CrV2MoN4 (space group P3m1), (11-20) surface plane, 6.8 Å thick layer; DFT-LDA; N(E) within ~0.2 eV of E_F 0.679 states/eV per atom